First-principles data

At the DFT-r2SCAN level, Bi substituting for Pt at the (111) coherent twin boundary in Pt [Fm3̄m] (remark: this method missed its lab check) shows a change in fault energy per 1% of sites, estimated for a dilute random solid solution of -6.8 mJ/m². According to r²SCAN (VASP), Zr_Ru at the (111) intrinsic stacking fault in Ru [Fm3̄m] (remark: this method missed its lab check) has a change in fault energy per 1% of sites, estimated for a dilute random solid solution of 12.1 mJ/m². At the DFT-r2SCAN level, Se_Rh at the (111) intrinsic stacking fault in Rh [Fm3̄m] (remark: this method missed its lab check) shows a change in fault energy per 1% of sites, estimated for a dilute random solid solution of -9.2 mJ/m². At the DFT-r2SCAN level, niobium on a titanium site at an I2-type (0001) stacking fault in Ti [P6₃/mmc] (remark: this method missed its lab check) shows a change in fault energy per 1% of sites, estimated for a dilute random solid solution of -13.5 mJ/m². According to DFT-r2SCAN, Si substituting for Cu at the (111) coherent twin boundary in Cu [Fm3̄m] (remark: this method missed its lab check) has a change in fault energy per 1% of sites, estimated for a dilute random solid solution of -4.9 mJ/m². According to r²SCAN (VASP), Mg_Ag at the (111) intrinsic stacking fault in Ag [Fm3̄m] (remark: this method missed its lab check; no larger than its uncertainty) has a change in fault energy per 1% of sites, estimated for a dilute random solid solution of -0.3 mJ/m². At the DFT-r2SCAN level, molybdenum on an osmium site at an I2-type (0001) stacking fault in Os [P6₃/mmc] (remark: this method missed its lab check; the reference site may not be converged) shows a change in fault energy per 1% of sites, estimated for a dilute random solid solution of -0.2 mJ/m². At the DFT-r2SCAN level, scandium on a rhenium site at an I2-type (0001) stacking fault in Re [P6₃/mmc] (remark: this method missed its lab check) shows a change in fault energy per 1% of sites, estimated for a dilute random solid solution of -54.0 mJ/m². According to r²SCAN (VASP), Pb on Au's site at the intrinsic stacking fault on (111) in Au [Fm-3m] (remark: this method missed its lab check) has a change in fault energy per 1% of sites, estimated for a dilute random solid solution of -3.4 mJ/m². At the DFT-r2SCAN level, Sn on Ir's site at the coherent twin boundary on (111) in Ir [Fm-3m] (remark: this method missed its lab check) shows a change in fault energy per 1% of sites, estimated for a dilute random solid solution of -6.1 mJ/m². At the r²SCAN (VASP) level, Ge_Al at the (111) intrinsic stacking fault in Al [Fm3̄m] (remark: this method missed its lab check) shows a change in fault energy per 1% of sites, estimated for a dilute random solid solution of -4.2 mJ/m². According to r²SCAN (VASP), Bi substituting for As at the (111) coherent twin boundary in GaAs [F4̄3m] (twinned by rotation, not reflection, net charge 0) (remark: not checked against measurements; no larger than its uncertainty) has a change in the fault energy per 1% of sites (of the As sites, estimated for a dilute random solution) of 0.0 mJ/m². At the r²SCAN (VASP) level, Pb substituting for Ge at the (111) coherent twin boundary in Ge [Fd3̄m] (net charge 0 e) (remark: not checked against measurements; no larger than its uncertainty) shows a change in fault energy per 1% of sites, estimated for a dilute random solid solution of -0.2 mJ/m². According to r²SCAN (VASP), Ge on Si's site at the coherent twin boundary on (111) in Si [Fd-3m] (charge 0) (remark: not checked against measurements; no larger than its uncertainty) has a change in fault energy per 1% of sites, estimated for a dilute random solid solution of 0.0 mJ/m². According to r²SCAN (VASP), B on Al's site at the intrinsic stacking fault on (111) in AlN [F-43m] (charge 0) (remark: not checked against measurements; no larger than its uncertainty) has a change in the fault energy per 1% of sites (of the Al sites, estimated for a dilute random solution) of 0.4 mJ/m².